Simulation summary

* Cu2 Hg1 Se2 Si1 Te2 (C2), As_Se, substitution level 1/8: LDA (remark: doubtful: it includes the strain energy of another functional's geometry) substitution energy E_sub 0.8 eV